Calculated properties

Q: What does HSE06 on r2SCAN geometries give for Sn-doped InP (F-43m, 6.25% of P sites substituted, 1.2×10²¹ cm⁻³) (regular array of uncharged dopant atoms, r2SCAN+rVV10-optimized cell of the undoped host, spin-orbit effects omitted) (remark: not checked against measurements)?
A: The theoretical band gap Eg of the undoped host is 1.389 eV.